Calculated properties

compound; symmetry; theory; mean Bader charge (Bi) [e]; mean Bader charge (Se) [e]
BiSe2; P1; r2SCAN+rVV10; 1.11; -0.56